* CF3 adsorbed on bare monoclinic ZrO2(-111), coverage 0.75 per nm², reacted: split into CF (on O) and 2 × F (on Zr), 2 C-F bonds opened: ωB97M-V//r²SCAN+rVV10 (remark: not checked against measurements; other products may be lower) adsorption energy with surface reaction, referenced to the gas-phase molecule (exothermic negative) -3.10 eV
* ZnEt2 adsorbed on GaAs(100)-(2×2), ending in As-S pairs, coverage 0.78 per nm², reacted: split into ZnC2H5 (on As and S) and C2H5 (on As), 1 Zn-C bond opened: RPBE-D3//r²SCAN+rVV10 (remark: not checked against measurements; other products may be lower) adsorption energy with surface reaction, referenced to the gas-phase molecule (exothermic negative) -1.99 eV
* NO on mono-H-terminated Ge(100)-(2×1), both dimer atoms carrying one H each, coverage 0.78 per nm², reacted: its N on 2 Ge, inserted into a surface bond, and in the surface 1 Ge-Ge bond opened: ωB97M-V//r²SCAN+rVV10 (remark: not checked against measurements; other products may be lower) adsorption energy with surface reaction, referenced to the gas-phase molecule (exothermic negative) -0.41 eV
* Si2H6 adsorbed on fluorinated β-Ga2O3(010), with 2.9 terminal F and 8.7 bridging F per nm², coverage 0.73 per nm², reacted: split into SiH2F (with F from the surface, on O) and SiH4 (unbound), 1 Si-H and 1 Si-Si bonds opened and 1 Si-H bond formed: rev-vdW-DF2//r²SCAN+rVV10 (remark: not checked against measurements; the surface is metastable, as it has a lower form; other products may be lower) adsorption energy with surface reaction, referenced to the gas-phase molecule (exothermic negative) -1.43 eV
* AlEt3 adsorbed on bare GaN(10-10), coverage 1.01 per nm², reacted: split into AlC2H5 (on Ga and N) and 2 × C2H5 (on Ga), 2 Al-C bonds opened: ωB97M-V//r²SCAN+rVV10 (remark: not checked against measurements; counts from the monomer, though the vapour can be largely dimers; other products may be lower) adsorption energy with surface reaction, referenced to the gas-phase molecule (exothermic negative) -4.00 eV
* Cl2 on bare wurtzite-structured ZnO(10-10), coverage 0.75 per nm², reacted: split into 2 × Cl (on Zn), 1 Cl-Cl bond opened: rev-vdW-DF2//r²SCAN+rVV10 (remark: not checked against measurements; other products may be lower) adsorption energy with surface reaction, referenced to the gas-phase molecule (exothermic negative) -1.31 eV
* SiH(NMe2)3 adsorbed on bare monoclinic HfO2(001), coverage 0.95 per nm², reacted: split into SiC4H13N2 (on Hf and O) and C2H6N (on Hf), 1 Si-N bond opened: ωB97M-V//r²SCAN+rVV10 (remark: not checked against measurements; the surface is metastable, as it has a lower form; other products may be lower) adsorption energy with surface reaction, referenced to the gas-phase molecule (exothermic negative) -3.67 eV
* Zr(NMe2)4 adsorbed on fluorinated rutile SnO2(110), with 4.7 terminal F and 4.7 bridging F per nm², coverage 0.78 per nm², reacted: its Zr on 2 F, rearranged, and in the adsorbate 1 N-N bond formed: rev-vdW-DF2//r²SCAN+rVV10 (remark: not checked against measurements; electrons probably enter the slab's conduction band, so it's sensitive to the cell and method; depends on the slab's thickness; other products may be lower) adsorption energy with surface reaction, referenced to the gas-phase molecule (exothermic negative) -4.01 eV
* enol tautomer of acetylacetone adsorbed on bare Nb(110), coverage 0.81 per nm², reacted: split into C5H7O2 (on Nb) and H (on Nb), 1 O-H bond opened: vdW-DF2 (remark: the same calculation in r2SCAN+rVV10 missed its lab check; other products may be lower) adsorption energy with surface reaction, referenced to the gas-phase molecule (exothermic negative) -3.98 eV